Calculated properties

At the r2SCAN ΔSCF level, a Zn atom (neighbours O at 1.89, 1.95 and 2.05 Å; H at 1.67 Å; nearest metal In at 2.91 Å; 1.67 Å from the defect) at interstitial H (charge -1; as H on metal; nearest metals Zn at 1.7 Å, Zn at 1.8 Å, In at 2.6 Å, In at 2.9 Å and Ga at 3.0 Å) in a-InGaZnO (In:Ga:Zn = 5:1:6) (remark: not checked against measurements; a learned potential made the glass; usually not the lowest form at this charge; without the cell's charged background, about 0.2 eV higher per unit of positive charge) shows a ΔE_B(Zn 2p) with respect to the pristine-film Zn average of 0.09 eV. At the HSE06 ΔSCF on r2SCAN geometries level, a Zn atom (with a share of the trapped electrons; neighbours O at 2.01, 2.02, 2.20 and 2.35 Å; nearest metal Zn at 2.38 Å; 4.31 Å from the defect) at interstitial H (charge -1; as a hydroxyl; nearest metals Zn at 2.5 Å, Ga at 2.7 Å, Zn at 2.7 Å, In at 2.8 Å and Zn at 2.8 Å) in amorphous InGaZnO4 (a-InGaZnO4) (remark: not checked against measurements; a learned potential made the glass; metals trap two of the electrons, and in HSE06 such forms are almost never as stable as charge +1; includes a lasting rearrangement of the glass; without the cell's charged background, about 0.2 eV higher per unit of positive charge) shows a ΔE_B(Zn 2p) with respect to the pristine-film Zn average of -0.01 eV. At the LAK ΔSCF on r2SCAN geometries level, a Zn atom (neighbours O at 1.91, 1.93, 1.98 and 1.99 Å; nearest metal In at 3.00 Å) in a-InGaZnO (In:Ga:Zn = 3:1:2) (defect-free, melt-quenched sample 2) (remark: not checked against measurements; a learned potential made the glass) shows a ΔE_B(Zn 2p) with respect to the pristine-film Zn average of -0.09 eV. At the LAK ΔSCF on r2SCAN geometries level, a Zn atom (neighbours O at 1.94, 1.98 and 2.01 Å; H at 1.70 Å; nearest metal Ga at 2.81 Å; 1.7 Å from the defect) at an O vacancy holding two H (charge 0; as two H on metals; the missing O was bonded to 2 Ga and 1 Zn; nearest metals Ga at 1.8 Å, Zn at 1.9 Å, Ga at 2.2 Å, Zn at 3.2 Å and Ga at 3.2 Å) in amorphous gallium zinc oxide with an atomic Ga:Zn ratio of 1:1 (remark: not checked against measurements; a learned potential made the glass) shows a ΔE_B(Zn 2p) with respect to the pristine-film Zn average of 0.01 eV. At the LAK ΔSCF on r2SCAN geometries level, a Zn atom (neighbours O at 1.93, 2.03, 2.31 and 2.31 Å; H at 1.61 Å; nearest metal In at 3.16 Å; 1.61 Å from the defect) at an O vacancy holding one H (charge -1; as H on metal; the missing O was bonded to 3 In and 1 Zn; nearest metals In at 1.9 Å, In at 2.2 Å, In at 2.2 Å, In at 2.4 Å and Zn at 2.9 Å) in a-InGaZnO (In:Ga:Zn = 4:2:3) (remark: not checked against measurements; a learned potential made the glass; it may ionize in a larger cell; metals trap two of the electrons, and in HSE06 such forms are almost never as stable as charge +1; without the cell's charged background, about 0.2 eV higher per unit of positive charge) shows a ΔE_B(Zn 2p) with respect to the pristine-film Zn average of -0.32 eV. At the r2SCAN ΔSCF level, a Zn atom (with a share of the trapped electrons; neighbours O at 1.89, 2.00 and 2.20 Å; nearest metal Ga at 2.35 Å; 4.73 Å from the defect) at interstitial H (charge -1; as a hydroxyl; nearest metals Zn at 2.4 Å, Zn at 2.4 Å, Zn at 2.4 Å, Ga at 2.9 Å and Zn at 2.9 Å) in amorphous gallium zinc oxide with an atomic Ga:Zn ratio of 1:5 (remark: not checked against measurements; a learned potential made the glass; metals trap two of the electrons, and in HSE06 such forms are almost never as stable as charge +1; without the cell's charged background, about 0.2 eV higher per unit of positive charge) shows a ΔE_B(Zn 2p) with respect to the pristine-film Zn average of -0.42 eV. At the LAK ΔSCF on r2SCAN geometries level, a Zn atom (with a share of the trapped electrons; neighbours O at 1.98, 2.04 and 2.08 Å; nearest metal Zn at 2.71 Å; 1.64 Å from the defect) at an O vacancy (charge 0; the missing O was bonded to 1 In and 2 Zn; nearest metals Zn at 1.6 Å, Zn at 1.7 Å, In at 1.9 Å, Zn at 3.0 Å and Zn at 3.0 Å) in amorphous In-Ga-Zn oxide (In:Ga:Zn = 1:3:6) (remark: not checked against measurements; a learned potential made the glass) shows a ΔE_B(Zn 2p) with respect to the pristine-film Zn average of 0.30 eV. At the HSE06 ΔSCF on r2SCAN geometries level, a Zn atom (neighbours O at 1.95, 1.99, 2.06 and 2.09 Å; nearest metal Zn at 2.89 Å) in amorphous indium zinc oxide with an atomic In:Zn ratio of 1:2 (defect-free, melt-quenched sample 1) (remark: not checked against measurements; a learned potential made the glass) shows a ΔE_B(Zn 2p) with respect to the pristine-film Zn average of 0.36 eV. According to r2SCAN ΔSCF on HSE06 geometries, a Zn atom (bonded to 3 O at 1.98 to 2.12 Å and 1 C at 2.00 Å; bonded to the added C; 3.6 Å into the amorphous InGaZn4O7 from the interface) at C on O's site with added H (charge -1; 1.6 Å into the amorphous InGaZn4O7 from the interface) in a stack of a-Al2O3-coated a-InGaZn4O7 (remark: atoms' shifts narrowly missed their lab check; one small model of the interface; a lower structure may be missing) has a Zn 2p CLS vs. the same atom with the defect absent of -0.49 eV. According to LAK ΔSCF on r2SCAN geometries, a Zn atom (neighbours O at 1.98, 2.06, 2.08 and 2.32 Å; H at 1.71 Å; nearest metal Zn at 2.82 Å; 1.71 Å from the defect) at interstitial H (charge -1; as H on metal; nearest metals Zn at 1.7 Å, Zn at 1.8 Å, In at 2.7 Å, Zn at 2.7 Å and Zn at 2.9 Å) in amorphous indium zinc oxide with an atomic In:Zn ratio of 1:3 (remark: not checked against measurements; a learned potential made the glass; usually not the lowest form at this charge; without the cell's charged background, about 0.2 eV higher per unit of positive charge) has a ΔE_B(Zn 2p) with respect to the pristine-film Zn average of 0.10 eV. At the HSE06 ΔSCF on r2SCAN geometries level, a Zn atom (neighbours O at 1.88, 1.97, 1.98 and 2.17 Å; nearest metal In at 2.90 Å; 3.97 Å from the defect) at interstitial H (charge +1; as a hydroxyl; nearest metals In at 2.5 Å, In at 2.5 Å, In at 3.0 Å, In at 3.0 Å and In at 3.0 Å) in amorphous In-Ga-Zn oxide (In:Ga:Zn = 5:1:3) (remark: not checked against measurements; a learned potential made the glass; without the cell's charged background, about 0.2 eV higher per unit of positive charge) shows a ΔE_B(Zn 2p) with respect to the pristine-film Zn average of 0.20 eV. At the HSE06 ΔSCF on r2SCAN geometries level, a Zn atom (with a share of the trapped electrons; neighbours O at 1.98, 2.00 and 2.07 Å; nearest metal Ga at 2.35 Å; 5.37 Å from the defect) at an O vacancy holding one H (charge -1; as H on metal; the missing O was bonded to 2 Ga and 1 Zn; nearest metals Zn at 1.6 Å, Ga at 1.8 Å, Zn at 3.0 Å, Ga at 3.2 Å and Zn at 3.3 Å) in amorphous gallium zinc oxide with an atomic Ga:Zn ratio of 1:2 (remark: not checked against measurements; a learned potential made the glass; metals trap two of the electrons, and in HSE06 such forms are almost never as stable as charge +1; without the cell's charged background, about 0.2 eV higher per unit of positive charge) shows a ΔE_B(Zn 2p) with respect to the pristine-film Zn average of -0.23 eV. According to HSE06 ΔSCF on r2SCAN geometries, a Zn atom (neighbours O at 2.01, 2.03, 2.12 and 2.25 Å; H at 1.71 Å; nearest metal Zn at 2.88 Å; 1.71 Å from the defect) at an O vacancy holding two H (charge 0; as two H on metals; the missing O was bonded to 2 In and 2 Zn; nearest metals In at 2.1 Å, Zn at 2.2 Å, Zn at 2.3 Å, In at 2.3 Å and Zn at 3.3 Å) in amorphous In-Zn oxide (In:Zn = 2:1) (remark: not checked against measurements; a learned potential made the glass) has a ΔE_B(Zn 2p) with respect to the pristine-film Zn average of 0.03 eV. According to LAK ΔSCF on r2SCAN geometries, a Zn atom (with a share of the trapped electrons; neighbours O at 1.97, 1.97 and 2.20 Å; nearest metal Zn at 2.47 Å; 3.68 Å from the defect) at interstitial H (charge -1; as a hydroxyl; nearest metals Ga at 2.5 Å, Ga at 2.6 Å, Ga at 2.6 Å, In at 2.7 Å and Ga at 3.4 Å) in amorphous In-Ga-Zn oxide (In:Ga:Zn = 1:2:1) (remark: not checked against measurements; a learned potential made the glass; metals trap two of the electrons, and in HSE06 such forms are almost never as stable as charge +1; includes a lasting rearrangement of the glass; without the cell's charged background, about 0.2 eV higher per unit of positive charge) has a ΔE_B(Zn 2p) with respect to the pristine-film Zn average of -0.41 eV.